Simulation summary

WBa<sub>2</sub>O<sub>5</sub> (Pnma), +1.2% [100] uniaxial strain | DFT (PBEsol) | minimum optical phonon frequency ω<sub>min</sub> at the Γ point (imaginary modes negative) 43.50 1/cm | mean high-frequency relative permittivity 4.622 | long-wavelength index of refraction (isotropic average) 2.150